When tetragonal SrCoSn<sub>2</sub>Ge (space group I4mm) is calculated with PET-OMat-S (machine-learned potential), the shear modulus (Hill average) is 31.25 GPa, the Young's modulus (Hill average) is 80.51 GPa, the elastic constant C11 is 104.5 GPa, the elastic constant C12 is 34.06 GPa, the elastic constant C13 is 45.90 GPa and the elastic constant C33 is 110.5 GPa.
We ran SevenNet-0 (machine-learned potential) on tetragonal Sn<sub>2</sub>GeSiO<sub>8</sub> (space group I-4) and found that its shear modulus (Hill average) is 43.15 GPa, its Young's modulus (Hill average) is 119.9 GPa, its elastic constant C11 is 330.9 GPa, its elastic constant C12 is 196.3 GPa, its elastic constant C13 is 124.9 GPa and its elastic constant C33 is 183.8 GPa.
When KInF3 (space group R3) is calculated with PET-MAD-S 1.6+D3(BJ) (machine-learned potential), the shear modulus (Hill average) is 8.85 GPa, the Young's modulus (Hill average) is 24.24 GPa, the elastic constant C11 is 59.50 GPa, the elastic constant C12 is 39.03 GPa, the elastic constant C13 is 26.05 GPa and the elastic constant C33 is 25.80 GPa.
When tetragonal InGaAs<sub>2</sub> (space group P-4m2) (in the unit cell of InGaSb<sub>2</sub>) is calculated with SevenNet-l3i5 (machine-learned potential), the shear modulus (Hill average) is 20.61 GPa, the Young's modulus (Hill average) is 44.86 GPa, the elastic constant C11 is 48.17 GPa, the elastic constant C12 is 0.76 GPa, the elastic constant C13 is 5.77 GPa and the elastic constant C33 is 42.43 GPa.
We ran SevenNet-l3i5 (machine-learned potential) on tetragonal Zr<sub>2</sub>MnPt<sub>9</sub> (space group P4/mmm) and found that its shear modulus (Hill average) is 65.53 GPa, its Young's modulus (Hill average) is 178.2 GPa, its elastic constant C11 is 287.7 GPa, its elastic constant C12 is 182.6 GPa, its elastic constant C13 is 173.3 GPa and its elastic constant C33 is 273.0 GPa.
We ran PET-OMAD-S (machine-learned potential) on NbRh2Al5 (space group Cm) and found that its shear modulus (Hill average) is 57.80 GPa, its Young's modulus (Hill average) is 152.6 GPa, its Poisson's ratio (Hill average) is 0.320, its longitudinal speed of sound in a polycrystal is 6.000 km/s, its transverse speed of sound in a polycrystal is 3.088 km/s and its elastic Debye temperature is 418.9 K.
We ran PET-OMat-S (machine-learned potential) on MgTa4InC2 (space group P-6m2) and found that its shear modulus (Hill average) is 87.82 GPa, its Young's modulus (Hill average) is 217.8 GPa, its elastic constant C11 is 276.5 GPa, its elastic constant C12 is 86.97 GPa, its elastic constant C13 is 72.60 GPa and its elastic constant C33 is 243.6 GPa.
When monoclinic InAl<sub>3</sub>STe<sub>5</sub> (space group Cm) (in the unit cell of InSb<sub>3</sub>STe<sub>5</sub>) is calculated with r2SCAN+rVV10 (remark: doubtful: a control may not isolate what it is meant to, or may not be quite as described), the shear modulus (Hill average) is 11.02 GPa and the Young's modulus (Hill average) is 26.64 GPa.
We ran MACE-MPA-0 (machine-learned potential) on rhombohedral Ca<sub>2</sub>CoPt<sub>3</sub> (space group R-3m) (remark: not the ground state) and found that its shear modulus (Hill average) is 49.42 GPa, its Young's modulus (Hill average) is 128.7 GPa, its elastic constant C11 is 183.0 GPa, its elastic constant C12 is 72.50 GPa, its elastic constant C13 is 68.62 GPa and its elastic constant C33 is 187.3 GPa.
We ran PET-OMat-S (machine-learned potential) on tetragonal Fe<sub>7</sub>Mn<sub>3</sub>PdNi<sub>3</sub> (space group P4mm) and found that its shear modulus (Hill average) is 98.70 GPa, its Young's modulus (Hill average) is 243.5 GPa, its elastic constant C11 is 333.6 GPa, its elastic constant C12 is 22.86 GPa, its elastic constant C13 is 107.5 GPa and its elastic constant C33 is 228.2 GPa.
When orthorhombic Nb<sub>3</sub>C<sub>2</sub>N (space group Immm) is calculated with PET-OMAD-S (machine-learned potential), the shear modulus (Hill average) is 152.4 GPa, the Young's modulus (Hill average) is 388.1 GPa, the Poisson's ratio (Hill average) is 0.273, the longitudinal speed of sound in a polycrystal is 7.794 km/s, the transverse speed of sound in a polycrystal is 4.353 km/s and the elastic Debye temperature is 650.7 K.
We ran MACE-MPA-0 (machine-learned potential) on orthorhombic CeNiAlGa<sub>3</sub> (space group Cmcm) and found that its shear modulus (Hill average) is 51.73 GPa, its Young's modulus (Hill average) is 128.5 GPa, its Poisson's ratio (Hill average) is 0.242, its longitudinal speed of sound in a polycrystal is 4.713 km/s, its transverse speed of sound in a polycrystal is 2.749 km/s and its elastic Debye temperature is 349.1 K.
We ran PET-MAD-S 1.6+D3(BJ) (machine-learned potential) on hexagonal RbTlSc<sub>2</sub>S<sub>4</sub> (space group P-6m2) and found that its shear modulus (Hill average) is 31.83 GPa, its Young's modulus (Hill average) is 79.35 GPa, its elastic constant C11 is 97.03 GPa, its elastic constant C12 is 31.02 GPa, its elastic constant C13 is 27.97 GPa and its elastic constant C33 is 101.8 GPa.
When trigonal TiCo<sub>2</sub>PdSi<sub>5</sub> (space group P3m1) is calculated with PET-OMat-S (machine-learned potential), the shear modulus (Hill average) is 46.21 GPa, the Young's modulus (Hill average) is 125.7 GPa, the elastic constant C11 is 210.5 GPa, the elastic constant C12 is 119.2 GPa, the elastic constant C13 is 126.2 GPa and the elastic constant C33 is 189.5 GPa.
When rhombohedral TlScF<sub>6</sub> (space group R-3) is calculated with GGA-PBEsol, the shear modulus (Hill average) is 15.24 GPa, the Young's modulus (Hill average) is 26.37 GPa, the elastic constant C11 is 25.49 GPa, the elastic constant C12 is -17.33 GPa and the elastic constant C13 is 8.54 GPa.
We ran MACE-MPA-0 (machine-learned potential) on tetragonal FePdMn<sub>2</sub>N (space group P4/mmm) and found that its shear modulus (Hill average) is 74.81 GPa, its Young's modulus (Hill average) is 191.1 GPa, its elastic constant C11 is 209.2 GPa, its elastic constant C12 is 69.12 GPa, its elastic constant C13 is 118.9 GPa and its elastic constant C33 is 305.5 GPa.
When trigonal RuCoPbO<sub>6</sub> (space group P312) is calculated with PET-OMat-S (machine-learned potential), the shear modulus (Hill average) is 46.68 GPa, the Young's modulus (Hill average) is 115.9 GPa, the elastic constant C11 is 205.4 GPa, the elastic constant C12 is 88.40 GPa, the elastic constant C13 is 35.25 GPa and the elastic constant C33 is 68.23 GPa.
When hexagonal LaSeH (space group P-6m2) is calculated with MACE-MPA-0+D3(BJ) (machine-learned potential), the shear modulus (Hill average) is 54.71 GPa, the Young's modulus (Hill average) is 134.3 GPa, the elastic constant C11 is 155.4 GPa, the elastic constant C12 is 59.14 GPa, the elastic constant C13 is 38.37 GPa and the elastic constant C33 is 157.5 GPa.
When triclinic Cu<sub>2</sub>InAlSSe<sub>3</sub> (space group P1) is calculated with PET-OMAD-S (machine-learned potential), the shear modulus (Hill average) is 24.19 GPa, the Young's modulus (Hill average) is 64.86 GPa, the Poisson's ratio (Hill average) is 0.341, the longitudinal speed of sound in a polycrystal is 4.418 km/s, the transverse speed of sound in a polycrystal is 2.172 km/s and the elastic Debye temperature is 260.1 K.
When chalcopyrite AgAlS2 (space group I-42d) is calculated with PET-OMAD-S (machine-learned potential), the shear modulus (Hill average) is 18.31 GPa, the Young's modulus (Hill average) is 50.59 GPa, the energy relative to the Ama2 structure is -92.93 meV/atom, the Poisson's ratio (Hill average) is 0.382, the longitudinal speed of sound in a polycrystal is 4.897 km/s and the transverse speed of sound in a polycrystal is 2.141 km/s.
When cubic Lu<sub>2</sub>Os<sub>2</sub>O<sub>7</sub> (space group Fd-3m) is calculated with MACE-MPA-0 (machine-learned potential), the shear modulus (Hill average) is 81.47 GPa, the Young's modulus (Hill average) is 212.4 GPa, the elastic constant C11 is 314.1 GPa, the elastic constant C12 is 113.3 GPa, the elastic constant C44 is 70.83 GPa and the Poisson's ratio (Hill average) is 0.304.
We ran PET-OMat-S (machine-learned potential) on monoclinic FeCo<sub>3</sub>Pd<sub>3</sub> (space group Cm) and found that its shear modulus (Hill average) is 61.48 GPa, its Young's modulus (Hill average) is 161.7 GPa, its Poisson's ratio (Hill average) is 0.315, its longitudinal speed of sound in a polycrystal is 4.769 km/s, its transverse speed of sound in a polycrystal is 2.480 km/s and its elastic Debye temperature is 350.6 K.
When rhombohedral PdCu<sub>2</sub>Zn<sub>2</sub> (space group R-3m) is calculated with PET-OMat-S (machine-learned potential), the shear modulus (Hill average) is 31.03 GPa, the Young's modulus (Hill average) is 85.96 GPa, the elastic constant C11 is 203.5 GPa, the elastic constant C12 is 98.05 GPa, the elastic constant C13 is 86.03 GPa and the elastic constant C33 is 179.1 GPa.
We ran MACE-MPA-0 (machine-learned potential) on orthorhombic VSe (space group Cmcm) (remark: doubtful) and found that its shear modulus (Hill average) is 23.75 GPa, its Young's modulus (Hill average) is 64.74 GPa, its Poisson's ratio (Hill average) is 0.363, its longitudinal speed of sound in a polycrystal is 4.285 km/s, its transverse speed of sound in a polycrystal is 1.987 km/s and its elastic Debye temperature is 254.6 K.
We ran MACE-MPA-0 (machine-learned potential) on orthorhombic TaPt<sub>2</sub>Ni (space group Pmmn) and found that its shear modulus (Hill average) is 92.79 GPa, its Young's modulus (Hill average) is 248.6 GPa, its Poisson's ratio (Hill average) is 0.340, its longitudinal speed of sound in a polycrystal is 4.640 km/s, its transverse speed of sound in a polycrystal is 2.287 km/s and its elastic Debye temperature is 311.8 K.
We ran PET-OMat-S (machine-learned potential) on rhombohedral V<sub>2</sub>Si<sub>5</sub>C<sub>7</sub> (space group R3m) and found that its shear modulus (Hill average) is 109.2 GPa, its Young's modulus (Hill average) is 277.1 GPa, its elastic constant C11 is 390.2 GPa, its elastic constant C12 is 109.1 GPa, its elastic constant C13 is 96.30 GPa and its elastic constant C33 is 409.6 GPa.
When monoclinic B<sub>6</sub>P<sub>5</sub>Sb (space group Cm) is calculated with PET-OMAD-S (machine-learned potential), the shear modulus (Hill average) is 115.2 GPa, the Young's modulus (Hill average) is 274.7 GPa, the Poisson's ratio (Hill average) is 0.193, the Vickers hardness (empirical estimate) is 17.39 GPa, the longitudinal speed of sound in a polycrystal is 8.940 km/s and the transverse speed of sound in a polycrystal is 5.516 km/s.
When cubic NaBaCdBi (space group F-43m) is calculated with GGA-PBEsol, the shear modulus (Hill average) is 11.33 GPa, the Young's modulus (Hill average) is 29.73 GPa, the elastic constant C11 is 42.04 GPa, the elastic constant C12 is 18.40 GPa and the elastic constant C44 is 11.02 GPa.
We ran SevenNet-l3i5 (machine-learned potential) on tetragonal Cu<sub>5</sub>PdNi<sub>2</sub> (space group I4/mmm) and found that its shear modulus (Hill average) is 51.83 GPa, its Young's modulus (Hill average) is 141.1 GPa, its elastic constant C11 is 211.5 GPa, its elastic constant C12 is 144.9 GPa, its elastic constant C13 is 154.1 GPa and its elastic constant C33 is 195.8 GPa.
We ran PET-OMat-S (machine-learned potential) on rhombohedral RuCo<sub>3</sub>Ge<sub>3</sub>Si (space group R3) and found that its shear modulus (Hill average) is 72.25 GPa, its Young's modulus (Hill average) is 188.3 GPa, its elastic constant C11 is 255.2 GPa, its elastic constant C12 is 116.0 GPa, its elastic constant C13 is 98.96 GPa and its elastic constant C33 is 295.9 GPa.
When tetragonal BaAgAl<sub>6</sub> (space group P4/mmm) is calculated with PET-OMAD-S (machine-learned potential), the shear modulus (Hill average) is 31.91 GPa, the Young's modulus (Hill average) is 81.33 GPa, the elastic constant C11 is 100.4 GPa, the elastic constant C12 is 23.26 GPa, the elastic constant C13 is 49.13 GPa and the elastic constant C33 is 102.0 GPa.
We ran PET-MAD-S 1.6 (machine-learned potential) on rhombohedral Nb<sub>4</sub>PbC<sub>2</sub> (space group R-3m) (remark: doubtful: the cell is unstable against strain in DFT) and found that its shear modulus (Hill average) is 61.93 GPa, its Young's modulus (Hill average) is 164.2 GPa, its elastic constant C11 is 266.5 GPa, its elastic constant C12 is 96.11 GPa, its elastic constant C13 is 111.3 GPa and its elastic constant C33 is 245.7 GPa.